Calculated properties

| crystal | space group | system | functional | remark | result | measured |
|---|---|---|---|---|---|---|
| CoAg5 | #65 | constrained to the PtAg5 lattice | DFT (r2SCAN) | - | DOS within ~0.2 eV of EF 0.294 states/eV per atom; DOS spin polarization near EF -10.07 %; largest single-site spin moment (m_max) 2.050 μ_B | - |
| Ca4H6BrCl | #12 | - | optB88-vdW | doubtful: it includes the strain energy of another functional's geometry | Ca2H3Br–Ca2H3Cl mixing energy (P-3m1 endmembers as reference) 2.800 meV per atom | - |
| WMoPt2 | #139 | - | PBEsol+DMFT | - | largest lasting magnetic moment of any d shell in the paramagnetic regime 0.121 μ_B; largest instantaneous d-shell magnetic moment 1.742 μ_B; quasiparticle mass enhancement factor m*/mb 1.050 | - |
| Ta2Nb3V | #166 | - | PBEsol+DMFT | - | largest lasting magnetic moment of any d shell in the paramagnetic regime 0.241 μ_B; largest instantaneous d-shell magnetic moment 1.872 μ_B; quasiparticle mass enhancement factor m*/mb 1.109 | - |
| Hg2SSe | #186 | - | DFT (PBEsol) | - | B0 55 GPa | - |
| Nb3Pd | #223 | - | optPBE-vdW | - | E_form -0.15 eV atom⁻¹ | - |
| BiBr3 | #12 | biaxially strained by +1% in the (001) plane | r2SCAN+rVV10 | - | lowest optical-branch frequency at the BZ center (negative for an imaginary mode) 33.09 cm⁻¹ | - |
| Pd2In | #227 | constrained to the Ni2In lattice | DFT (r2SCAN) | - | mean nearest-neighbor separation 2.574 Å; mean Pd-site bond distance (CN = 6) 2.434 Å | - |
| Na3Ba2CaP2As | #38 | - | DFT (r2SCAN) | - | E_form -1.00 eV atom⁻¹ | - |
| Y2BiSbTe6 | #6 | - | SevenNet-0 (machine-learned potential) | - | E_form -0.77 eV atom⁻¹ | - |
| Mg4CdS5 | I-4m2 | - | DFT (r2SCAN) | - | atomic volume 23.2 Å3/atom | - |
| KAuP2 | #8 | - | MACE-MPA-0 (machine-learned potential) | - | atomic volume 27.1 Å3/atom | - |
| Pt3S4Se2 | #12 | - | r2SCAN+rVV10 | doubtful: it includes the strain energy of another functional's geometry | E_form -0.49 eV atom⁻¹ | - |
| Y2C3N6 | #12 | biaxially strained by -1.2% in the (001) plane | hybrid DFT (HSE06) | - | calculated E_gap 3.56 eV | - |
| BaSr5Ni2O8 | #5 | - | hybrid DFT (HSE06) | - | largest normal-mode wavenumber at the simulation cell's Brillouin-zone center 630.5 cm⁻¹; largest single-site spin moment (m_max) 1.512 μ_B; Ba3NiO4–Sr3NiO4 mixing energy (R-3c endmembers as reference) 10.89 meV per atom | - |
| Ga4AlSb5 | Imm2 | - | r2SCAN-L | - | calculated E_gap 0.48 eV | Al0.2Ga0.8Sb (alloy, F-43m): band gap = 0.94 eV (300 K, cast ingot, p-type 8.6e17 to 2.8e18 cm-3, optical) |